{"compound": "Bi1 Sb1 Te3", "system": "isolated sheet, -1% biaxial strain in its plane", "method": "GGA-PBEsol", "IP [eV]": 5.1}
{"compound": "ordered WS1.5Se0.5", "system": "isolated sheet, +1% biaxial strain in its plane", "method": "HSE", "calculated lowest direct band-gap energy E_dir [eV]": 2.124}
{"compound": "monoclinic lanthanum iron oxide (La8Fe4O17)", "space_group": "C2", "method": "PBE+U", "unit-cell parameter a [Å]": 11.38, "lattice constant b [Å]": 11.33, "cell parameter along the c axis [Å]": 6.898, "β (conventional cell) [degrees]": 113.7}
{"compound": "hexagonal Al1 B7 P8", "space_group": "P-6m2", "method": "GFN1-xTB (tight binding)", "cell volume per atom [Å^3/atom]": 17}
{"compound": "tetragonal rubidium manganese telluride (RbMnTe2)", "space_group": "I-4m2", "system": "-1.5% biaxial strain in the (001) plane", "method": "LDA", "magnetization M [μB/atom]": 1.0}
{"compound": "trigonal lanthanum scandium aluminum oxide (LaScAl2O6)", "space_group": "P-3m1", "method": "GGA-PBE", "unit-cell parameter a [Å]": 3.481, "cell parameter along the c axis [Å]": 11.54, "mass per unit volume [g/cm^3]": 4.577, "avg. NN distance rNN [Å]": 1.947, "shortest La nearest-neighbour distance [Å]": 2.360, "d_max from La to its first coordination shell [Å]": 2.360}
{"compound": "monoclinic Co3 Ge2 Pt1 Si2", "space_group": "Pm", "system": "+1% uniaxial strain along [001]", "method": "PET-OMat-S (machine-learned potential)", "cell volume per atom [Å^3/atom]": 13}
{"compound": "tetragonal neodymium cobalt oxide (Nd2CoO4)", "space_group": "I4/mmm", "method": "GGA-PBE", "heat of formation [eV atom⁻¹]": -2.5}
{"compound": "Ga4PAsSb2", "space_group": "Pm", "system": "-1.2% uniaxial strain along [100]", "method": "GGA-PBE", "cell volume per atom [Å^3/atom]": 26}
{"compound": "tetragonal intermetallic Fe2Co3Pd3", "space_group": "P-4m2", "method": "PET-OMat-S (machine-learned potential)", "G_VRH [GPa]": 57.73, "aggregate Young's modulus Y (VRH) [GPa]": 151.0, "single-crystal elastic constant C11 [GPa]": 158.1, "single-crystal elastic constant C12 [GPa]": 121.9, "single-crystal elastic constant C13 [GPa]": 107.0, "single-crystal elastic constant C33 [GPa]": 191.2}
{"compound": "monoclinic Pt2 S2 Se1 Te1", "space_group": "C2/m", "method": "rev-vdW-DF2", "heat of formation [eV atom⁻¹]": -0.4}
{"compound": "Co2Ni2Al3", "space_group": "R-3m", "system": "+2.4% biaxial strain in the (0001) plane", "method": "GGA-PBE", "electronic density of states near the Fermi level (within about 0.2 eV) [states/eV per atom]": 1.043, "spin polarization near the Fermi level [%]": -40.11, "maximum spin magnetic moment on a single atom [μ_B]": 0.931}
{"compound": "LaYNb2O8", "space_group": "C2", "method": "optB88-vdW", "remark": "doubtful", "hole effective mass mh* harmonically averaged over directions [m₀]": 1.775}
{"compound": "cubic rubidium mercury fluoride (RbHgF3)", "space_group": "Pm-3m", "system": "+2% biaxial strain in the (001) plane", "method": "GGA-PBE", "E_strained − E_unstrained [meV per atom]": 3.505, "mean in-plane stress (negative in compression) [GPa]": 1.661}
{"compound": "Se1 Te1 W1", "system": "isolated sheet", "method": "HSE", "remark": "doubtful", "electron affinity (EA) [eV]": 3.9}
{"compound": "layered LiCoO2", "space_group": "R-3m", "method": "r²SCAN", "calculated lowest direct band-gap energy E_dir [eV]": 1.852}
{"compound": "ScGaN2", "space_group": "Imma", "method": "PET-OMAD-S (machine-learned potential)", "heat of formation [eV atom⁻¹]": -1.1}
{"compound": "SnReSSe3", "space_group": "P3m1", "system": "-1% biaxial strain in the (0001) plane", "method": "LDA", "electronic density of states near the Fermi level (within about 0.2 eV) [states/eV per atom]": 0.608}
{"compound": "orthorhombic ordered Sn0.25Si0.75O2", "space_group": "Immm", "method": "GGA-PBE", "electron effective mass [m₀]": 0.34}
{"compound": "monoclinic ordered WS0.75Se1.25", "space_group": "Cm", "system": "Cm order with 40% unlike pairs", "method": "GFN1-xTB (tight binding)", "calculated E_gap [eV]": 1.5}
{"compound": "tetragonal ordered Sn0.1Si0.9", "space_group": "I-4", "method": "GFN1-xTB (tight binding)", "remark": "without LO-TO splitting", "top zone-centre optical mode [cm⁻¹]": 459}
{"compound": "trigonal C1 Ge1 Si2", "space_group": "P3m1", "system": "-1.5% uniaxial strain along [0001]", "method": "CHGNet 0.3.0 (machine-learned potential)", "remark": "doubtful: it relaxed to a cell whose proportions differ from the given one's by over 8%", "cell volume per atom [Å^3/atom]": 15}
{"compound": "Sc3InN4", "space_group": "R-3m", "system": "+1.6% biaxial strain in the (0001) plane, other dimensions held", "method": "GGA-PBE", "avg. NN distance rNN [Å]": 2.294, "shortest N nearest-neighbour distance [Å]": 2.273, "d_max from N to its first coordination shell [Å]": 2.355}
{"compound": "KCo4In2", "space_group": "I4/mcm", "method": "GGA-PBE", "maximum spin magnetic moment on a single atom [μ_B]": 1.400}
{"compound": "monoclinic ordered Sn0.5Si0.5O2", "space_group": "Pc", "system": "+4.5% biaxial strain in the (001) plane", "method": "GGA-PBEsol", "electron effective mass [m₀]": 0.61}
{"compound": "orthorhombic indium gallium arsenide (InGa2As3)", "space_group": "Imm2", "method": "GGA-PBE", "cell volume per atom [Å^3/atom]": 26}
{"compound": "HfZr5N6", "space_group": "C2/m", "system": "+1.5% biaxial strain in the (010) plane, other dimensions held", "method": "r²SCAN", "electronic density of states near the Fermi level (within about 0.4 eV) [states/eV per atom]": 0.315, "E_strained − E_unstrained [meV per atom]": 9.845, "mean in-plane stress (negative in compression) [GPa]": 8.791}
{"compound": "In2ScGaO6", "space_group": "P-6m2", "method": "MACE-MPA-0 (machine-learned potential)", "G_VRH [GPa]": 63.38, "aggregate Young's modulus Y (VRH) [GPa]": 166.9, "single-crystal elastic constant C11 [GPa]": 240.2, "single-crystal elastic constant C12 [GPa]": 140.6, "single-crystal elastic constant C13 [GPa]": 95.58, "single-crystal elastic constant C33 [GPa]": 228.6}
{"compound": "4H-SiC", "system": "+2.4% uniaxial strain along [1-100], other dimensions held", "method": "GGA-PBEsol", "avg. NN distance rNN [Å]": 1.896, "shortest Si nearest-neighbour distance [Å]": 1.895, "d_max from Si to its first coordination shell [Å]": 1.914}
{"compound": "LiNbO2", "space_group": "P63/mmc", "method": "GGA-PBEsol", "remark": "without LO-TO splitting", "top zone-centre optical mode [cm⁻¹]": 704}
{"compound": "trigonal intermetallic Ag3Cu4Al3", "space_group": "P3m1", "system": "+3% biaxial strain in the (0001) plane", "method": "r²SCAN", "electronic density of states near the Fermi level (within about 0.2 eV) [states/eV per atom]": 0.236, "mean in-plane stress (negative in compression) [GPa]": 4.695}
{"compound": "monoclinic ordered HfS0.25Se1.75", "space_group": "Cm", "system": "+2.4% biaxial strain in the (100) plane, other dimensions held", "method": "LAK", "remark": "doubtful", "electron effective mass [m₀]": 0.61}